First-principles data

At the HSE06 ΔSCF on r²SCAN geometries level, a Zn atom (with a share of the trapped electrons; neighbours O at 1.98, 2.01 and 2.08 Å; nearest metal In at 2.71 Å; 1.56 Å from the defect) at an O vacancy (charge 0; the missing O was bonded to 3 In and 1 Zn; nearest metals Zn at 1.6 Å, In at 2.0 Å, In at 2.3 Å, In at 2.5 Å and Zn at 3.0 Å) in amorphous InGaZnO4 (remark: not checked against measurements; a learned potential made the glass) shows a XPS chemical shift ΔE_b of the Zn 2p level relative to its mean in the defect-free film of 0.03 eV.